DFT results

With r2SCAN meta-GGA, we obtain for Y$_{2}$PdGa$_{6}$ in P$\bar{3}$m1, No. 164 an average partial charge on yttrium by Bader partitioning of 1.59 e, an average partial charge on palladium by Bader partitioning of -0.90 e and an average partial charge on gallium by Bader partitioning of -0.38 e. Calculations on Ca2FeCrO5 in Pnma with r²SCAN+U yield a Bader volume averaged over Ca sites of 11.5 Å^3, a Bader volume averaged over Fe sites of 10.0 Å^3, a Bader volume averaged over Cr sites of 7.5 Å^3 and a Bader volume averaged over O sites of 13.8 Å^3. With r2SCAN meta-GGA, we obtain for KBeScS$_{3}$ in Cmcm, No. 63 an energy separation between the two highest valence bands of 0.09 eV. With r²SCAN+U, we obtain for MnUO$_{4}$ in Cmmm, No. 65 a m(Mn) of 4.13 μB and a m(U) of 0.19 μB. When MnUO4 (Imma) is measured, the ordered moment is 4.9 μB (for Mn, neutron diffraction).